First-principles data

Calculations on Lu7Pd2Te2 (Imm2) (r2SCAN structure, axes a < c < b) with r2SCAN with spin–orbit coupling yield a product ρλ of resistivity and mean free path (constant mean free path, along a) of 12.0 ×10⁻¹⁶ Ω m², a product ρλ of resistivity and mean free path (constant mean free path, along b) of 149 ×10⁻¹⁶ Ω m², a product ρλ of resistivity and mean free path (constant mean free path, along c) of 84.0 ×10⁻¹⁶ Ω m² and a product ρλ of resistivity and mean free path (constant mean free path, from the conductivity's mean over directions) of 29.4 ×10⁻¹⁶ Ω m². With harmonic transition-state theory on optB88-vdW//rev-vdW-DF2, we obtain for the elementary step (CH3)3CNH2(ads) → CH3C(CH2)(CH3)NH2(ads) + H(ads) on Mo(110) at a toluene precoverage of 1.1 nm⁻² (periodic surface cell of 1.75 square nanometres) (remark: the same calculation in rev-vdW-DF2 missed its lab check on clean surfaces' barriers; any barrier to entering the layer is left out; may be too fast, as any rise to the separated fragments isn't counted) a log10 of the reaction probability per collision from the gas (300 °C, if the layer doesn't block it) of -0.1. Calculations on gaseous i-C3F7 (name: heptafluoroisopropyl radical) with binary-encounter-Bethe (BEB) theory on G0W0 levels//ωB97X-D3(BJ) (remark: not checked against measurements) yield a total electron-impact ionization cross section at 100 eV of 12.2 Å², a total electron-impact ionization cross section at 200 eV of 11.4 Å², a total electron-impact ionization cross section at 500 eV of 7.69 Å² and a total electron-impact ionization cross section at 1000 eV of 4.93 Å². With r2SCAN+rVV10, we obtain for a free-standing α-Ga2O3(10-10) thin film (corundum, R-3c, 3 cation layers) (orientation given in the axes of a 5.0 × 5.0 × 13.4 Å cell, both faces clean) (remark: not checked against measurements; the film left that phase as it relaxed, and what it became depends on the search) an excess energy per surface area (mean of both faces, relative to the crystal) of 1.656 J/m², an energy relative to the bulk β (C2/m) phase of 1154.1 meV per cation and a magnitude of the difference between its faces' vacuum levels of 0.66 eV. Calculations on O2(ads) on NiAl(100) with Al termination with detailed balance with unit sticking on r2SCAN+rVV10//rev-vdW-DF2 (remark: the same calculation in rev-vdW-DF2 missed its lab check on binding energies; some starts fell apart, so it may be short-lived) yield a log10 of the desorption rate constant in s⁻¹ (200 °C) of -25.2, a log10 of the desorption rate constant in s⁻¹ (300 °C) of -18.1 and a log10 of the desorption rate constant in s⁻¹ (400 °C) of -13.1. With r2SCAN+rVV10, we obtain for EtOH adsorbed on hydroxylated MgO(111), with 13.1 bridging OH per nm² (non-dissociative adsorption, θ = 1.09 nm⁻²) a shortest hydrogen bond (O-H···O, from the adsorbate's H to the acceptor) of 1.72 Å, a largest change in O-H bond length on adsorption of 0.033 Å, a largest change in C-C bond length on adsorption of 0.011 Å and a largest change in C-O bond length on adsorption of -0.011 Å. Calculations on the reaction O-NbF4* + H2O → O-NbF3(OH)* + HF (co-reactant's ligand exchange; following O-H* + NbF5 → O-NbF4* + HF; the grafted Nb is bonded to one O and one OH of the surface) on α-cristobalite SiO2(101) surface with 4.9 single silanol groups/nm² (computational cell spanning 1.63 nm^2) with RPBE//r2SCAN+rVV10 (remark: not checked against measurements) yield an adsorption energy before reaction (negative if bound) of -0.45 eV, a reaction energy (from the separated reactants to the separated products) of 0.50 eV, a reaction energy (from the separated reactants to the separated products, at the best site found) of 0.36 eV, a reaction energy (from the separated reactants to the adsorbed products, before desorption) of 0.26 eV and a desorption energy of the gaseous product of 0.24 eV. Calculations on the etch step NF3(g) → 2 F (each on 2 Ni) + NF (on 4 Ni) (NF3 breaking its N-F bond) on uncovered Ni(100) surface (in-plane supercell area: 0.96 nm2) with r2SCAN+rVV10 (remark: not checked against measurements; no saddle was found) yield an activation barrier (from the start of the path) of 0.00 eV. With r2SCAN ΔSCF on r2SCAN+rVV10 geometries, we obtain for a surface Cu atom (bonded to 9 Cu, and to N of the adsorbate; level with the adsorbate-free surface's top heavy atom) beside intact adsorbed Co(CO)3(NO) on bare (111)-oriented copper surface (adsorbate coverage of 1.14 per nm²) (remark: its lab check passed, but had no case like this) a core-level Cu 2p3/2 binding energy (from the Fermi level, calibrated to one measured line) of 932.66 eV, a core-level Cu 2p3/2 binding-energy shift (relative to the substrate's own line) of -0.15 eV, an initial-state part of the Cu 2p3/2 shift (relative to the substrate's own line) of 0.09 eV and a final-state (screening) part of the Cu 2p3/2 shift (relative to the substrate's own line) of -0.24 eV. Calculations on the gas-phase adduct of Mo(CH3O)2Cl2 with CH3OH preceding protonolysis to Mo(CH3O)3Cl and HCl (S = 1) with ωB97X-D3(BJ) yield a H-Cl distance (bond that the reaction forms) of 2.78 Å and a H-Cl Mayer bond order (bond that the reaction forms) of 0.00. With HSE06, we obtain for a Ta-on-Si substitution (Ta_Si) in ZrSiO4 (zirconium orthosilicate) (I41/amd) a distance from the Ta atom to its nearest neighbour, O (charge +1) of 1.81 Å, a displacement of the Ta atom from the lattice site (charge +1) of 0.00 Å, a distance from the Ta atom to its nearest neighbour, O (charge 0) of 1.86 Å, a displacement of the Ta atom from the lattice site (charge 0) of 0.00 Å, a distance from the Ta atom to its nearest neighbour, O (charge -2) of 1.89 Å and a displacement of the Ta atom from the lattice site (charge -2) of 0.43 Å. With PW6B95-D3(BJ)//ωB97X-D3(BJ), we obtain for the product complex of the gas-phase protolysis YCp3 + HCOOH → Y(HCOO)Cp2 + CpH (in the singlet electronic state) (remark: not checked against measurements) an enthalpy at 298 K relative to the separated reactants of -106.2 kJ/mol. Calculations on the reaction Cl(g) → Cl(surface) on Cl adsorbed on clean Ge(100)-p(2×2) with tilted dimers, 7.8 atoms/nm² (in-plane supercell area: 1.28 nm2) with HSE06//r2SCAN+rVV10 (remark: r2SCAN+rVV10 missed its lab check on metals; a rebuilt layer, which a real surface needn't reach) yield a mean reaction energy (from zero up to this coverage) of -3.07 eV. Calculations on rutile-structured TiO2 with 2 yttrium substituted for titanium and 1 missing oxygen atom per 8 formula units (coherent epitaxial (101) film on RuO2, most stable of the arrangements tested, P1 structure) with r2SCAN+rVV10 (remark: not checked against measurements; the rutile cell is partly reconstructed; the film keeps a shear from its dopants' order) yield a strain imposed on the film's plane through the basal lattice constant (positive if tensile) of -5.73 % and a strain imposed on the film's plane through lattice constant c (positive if tensile) of -0.98 %. With optB88-vdW//rev-vdW-DF2, we obtain for loss of one Br atom from adsorbed SiHBr2 to the surface, forming SiHBr* and Br*, on Si-terminated Mo5Si3(110) (remark: not checked against measurements) a reaction energy (each species adsorbed separately) of -0.40 eV. Calculations on an ordered monolayer of the phosphonic acid C6H7O3P (R-PO(OH)2 → RPO3H* + ½ H2, R = phenyl) on bare (110)-oriented tantalum surface with r2SCAN+rVV10 on rev-vdW-DF2 geometries (remark: not checked against measurements; a small difference, which magnifies errors; at one density or more, a proton has passed between the heads, so the equation gives their average form; at one density or more, a ring has leant over, and binds through its carbons) yield a reaction energy per added molecule (on going from 4.35 to 5.21 per nm², negative if favourable) of 0.1 eV. With binary-encounter-Bethe (BEB) theory on G0W0 levels//ωB97X-D3(BJ), we obtain for gaseous MnI2 (name: manganese diiodide) (remark: not checked against measurements) an electron-impact ionization rate coefficient (Maxwellian electrons, kT = 2 eV) of 7.8e-16 m³/s, an electron-impact ionization rate coefficient (Maxwellian electrons, kT = 3 eV) of 5.6e-15 m³/s, an electron-impact ionization rate coefficient (Maxwellian electrons, kT = 5 eV) of 3.1e-14 m³/s and an electron-impact ionization rate coefficient (Maxwellian electrons, kT = 10 eV) of 1.3e-13 m³/s. Calculations on a Ga atom (bonded to 4 O; to 5 O without the defect; 2.48 Å from the defect) at interstitial H (charge -1; as a hydroxyl; nearest metals Ga at 2.5 Å, Zn at 2.5 Å, Ga at 2.5 Å, Ga at 2.5 Å and Ga at 2.7 Å) in amorphous oxide with a metal composition of In:Ga:Zn = 1:4:1 with LAK on r2SCAN geometries (remark: such values missed their lab check; a learned potential made the glass; metals trap two of the electrons, and in HSE06 such forms are almost never as stable as charge +1; includes a lasting rearrangement of the glass) yield a quadrupole coupling C_Q of ⁷¹Ga of -29.5 MHz. With r2SCAN + T-matrix and Boltzmann transport, we obtain for a substitutional I impurity (I_C) in diamond (carbon) (net charge +2, 1 unpaired e⁻, 1E20 defects/cc, free-carrier scattering omitted) (remark: this method missed its lab check on dopants that give free carriers; leaves out scattering by the defect's spin or reorientation) a reduction of the lattice thermal conductivity at 300 K of 86 % and an added thermal resistivity at 300 K of 2.7 m K/kW. With rev-vdW-DF2, we obtain for the band of the bend of NH bonded to two Si (mixed with the torsion of OH bonded to Si; the lower in wavenumber of 2 such; one mode per cell) at the reacting site before the step O-H* + Hf(NMe2)4 → O-Hf(NMe2)3* + HNMe2 on β-Si3N4(0001) functionalized with OH at 6.0/nm² and NH at 6.0/nm² (slab model with a cell area of 1.5 nm²) (remark: not checked against measurements) an infrared intensity (per cell, field normal to the surface) of 6.1 km/mol. With LAK + defect scattering theory, we obtain for an added Cl atom in LuAl3 (Pm-3m) (occupying an Al site after displacing its Al atom) (remark: not checked against measurements; a host atom left its site as it relaxed) a residual resistivity in the dilute limit of 34.5 μΩ cm per at.%. Calculations on the gas-phase protolysis SiH2INH2 + NH3 → SiH2(NH2)2 + HI with r2SCAN-D4//ωB97X-D3(BJ) yield a reaction enthalpy at 298 K of 28.7 kJ/mol. With rev-vdW-DF2, we obtain for an ordered monolayer of the phosphonic acid C18H39O3P (R-PO(OH)2 → RPO3H* + ½ H2, R = octadecyl) on bare (111)-oriented palladium surface (remark: this kind of calculation missed its lab check; r2SCAN+rVV10's magnetism here may be an artefact; at one density or more, without spin, though the layer may be magnetic) a packing density with the lowest energy per molecule (out of 3.81, 4.36 and 5.09) of 3.81 molecules/nm². With RPBE, we obtain for tin at the (11-24)[1-100] symmetric tilt grain boundary in hcp ruthenium (0.65 nm² per solute atom) (remark: the same calculation in r2SCAN missed its lab check) a segregation energy from a substitutional site in bulk Ru (negative if bound) (most stable site) of -1.08 eV.